Simulation summary

1. amorphous In-Zn oxide (In:Zn = 1:5), Zn atom (bonded to 4 O; 2.74 Å from the defect) at interstitial H (charge -1; as a hydroxyl; nearest metals Zn at 2.4 Å, Zn at 2.5 Å, Zn at 2.7 Å, Zn at 2.8 Å and Zn at 2.8 Å): DFT-r2SCAN (remark: not checked against measurements; a learned potential made the glass; it may ionize in a larger cell; metals trap two of the electrons, and in HSE06 such forms are almost never as stable as charge +1; without the cell's charged background, about 0.2 eV higher per unit of positive charge; with the core hole its sign may differ) initial-state Zn 1s binding-energy shift (relative to its element's mean in the defect-free film) -0.19 eV, initial-state Zn 1s binding-energy shift (relative to the same atom without the defect) -0.37 eV
2. a-GaZnO (Ga:Zn = 2:1), Zn atom (bonded to 4 O; to 3 O without the defect; 3.77 Å from the defect) at an O vacancy holding one H (charge -1; as H on metal; the missing O was bonded to 2 Ga and 1 Zn; nearest metals Ga at 1.4 Å, Zn at 1.8 Å, Ga at 2.2 Å, Ga at 3.1 Å and Ga at 3.2 Å): DFT-r2SCAN (remark: not checked against measurements; a learned potential made the glass; metals trap two of the electrons; without the cell's charged background, about 0.2 eV higher per unit of positive charge; with the core hole its sign may differ) initial-state Zn 1s binding-energy shift (relative to its element's mean in the defect-free film) 0.18 eV, initial-state Zn 1s binding-energy shift (relative to the same atom without the defect) -0.37 eV
3. a-GaZnO (Ga:Zn = 5:1), Zn atom (bonded to 4 O; to 5 O without the defect; 3.13 Å from the defect) at an O vacancy holding one H (charge +1; as H on metal; the missing O was bonded to 3 Ga; nearest metals Ga at 1.8 Å, Ga at 2.3 Å, Ga at 3.1 Å, Zn at 3.1 Å and Ga at 3.5 Å): DFT-r2SCAN (remark: not checked against measurements; a learned potential made the glass; without the cell's charged background, about 0.2 eV higher per unit of positive charge; with the core hole its sign may differ) initial-state Zn 1s binding-energy shift (relative to its element's mean in the defect-free film) 0.08 eV, initial-state Zn 1s binding-energy shift (relative to the same atom without the defect) 0.17 eV
4. a-In–Ga–Zn–O with cation ratio In:Ga:Zn = 2:3:1, Zn atom (bonded to 4 O; 3.56 Å from the defect) at interstitial H (charge +1; as a hydroxyl; nearest metals Ga at 2.4 Å, In at 2.5 Å, Ga at 2.5 Å, Ga at 2.8 Å and Ga at 3.0 Å): DFT-r2SCAN (remark: not checked against measurements; a learned potential made the glass; includes a lasting rearrangement of the glass; without the cell's charged background, about 0.2 eV higher per unit of positive charge; with the core hole its sign may differ) initial-state Zn 1s binding-energy shift (relative to its element's mean in the defect-free film) -0.24 eV, initial-state Zn 1s binding-energy shift (relative to the same atom without the defect) 0.15 eV
5. a-InZnO (In:Zn = 1:2), Zn atom (bonded to 4 O; 2.87 Å from the defect) at interstitial H (charge +1; as a hydroxyl; nearest metals Zn at 2.5 Å, Zn at 2.6 Å, Zn at 2.6 Å, Zn at 2.7 Å and Zn at 2.9 Å): DFT-r2SCAN (remark: not checked against measurements; a learned potential made the glass; without the cell's charged background, about 0.2 eV higher per unit of positive charge; with the core hole its sign may differ) initial-state Zn 1s binding-energy shift (relative to its element's mean in the defect-free film) 0.36 eV, initial-state Zn 1s binding-energy shift (relative to the same atom without the defect) 0.07 eV
6. amorphous In-Ga-Zn oxide (In:Ga:Zn = 2:1:3), Zn atom (bonded to 4 O; 3.91 Å from the defect) at an O vacancy (charge 0; the missing O was bonded to 3 In and 1 Zn; nearest metals In at 1.9 Å, Zn at 2.3 Å, In at 2.4 Å, In at 2.5 Å and Zn at 2.8 Å): DFT-r2SCAN (remark: not checked against measurements; a learned potential made the glass; it may ionize in a larger cell; with the core hole its sign may differ) initial-state Zn 1s binding-energy shift (relative to its element's mean in the defect-free film) -0.13 eV, initial-state Zn 1s binding-energy shift (relative to the same atom without the defect) -0.03 eV
7. a-In–Ga–Zn–O with cation ratio In:Ga:Zn = 5:1:6, Zn atom (bonded to 5 O; to 4 O without the defect; 2.44 Å from the defect) at interstitial H (charge -1; as a hydroxyl; nearest metals Zn at 2.3 Å, Zn at 2.4 Å, Zn at 2.5 Å, In at 2.5 Å and Zn at 2.8 Å): DFT-r2SCAN (remark: not checked against measurements; a learned potential made the glass; it may ionize in a larger cell; metals trap two of the electrons, and in HSE06 such forms are almost never as stable as charge +1; without the cell's charged background, about 0.2 eV higher per unit of positive charge; with the core hole its sign may differ) initial-state Zn 1s binding-energy shift (relative to its element's mean in the defect-free film) -0.11 eV, initial-state Zn 1s binding-energy shift (relative to the same atom without the defect) -0.50 eV
8. a-In–Ga–Zn–O with cation ratio In:Ga:Zn = 4:2:3, Zn atom (bonded to 4 O; 3.96 Å from the defect) at an O vacancy with one H 2.7 Å away (charge -1; as H on metal; the missing O was bonded to 1 In, 1 Ga and 1 Zn; the metals nearest to the vacant site are Zn at 1.8 Å, In at 1.8 Å, In at 2.8 Å, In at 2.9 Å and Ga at 3.1 Å): DFT-r2SCAN (remark: not checked against measurements; a learned potential made the glass; metals trap two of the electrons, and in HSE06 such forms are almost never as stable as charge +1; without the cell's charged background, about 0.2 eV higher per unit of positive charge; with the core hole its sign may differ) initial-state Zn 1s binding-energy shift (relative to its element's mean in the defect-free film) -0.07 eV, initial-state Zn 1s binding-energy shift (relative to the same atom without the defect) -0.03 eV